- Cu2Sc2SO3 in Cm: SevenNet-0 (machine-learned potential) shear modulus (Hill average) 26.31 GPa, Young's modulus (Hill average) 71.18 GPa, Poisson's ratio (Hill average) 0.353, longitudinal speed of sound in a polycrystal 5.099 km/s, transverse speed of sound in a polycrystal 2.433 km/s, elastic Debye temperature 339.1 K